Computed values

* monoclinic AuCu2F8 (space group C2/m, monoclinic): r2SCAN+U+rVV10 volume magnetization μ_0M 0.082 T, spin polarization at E_F 100 %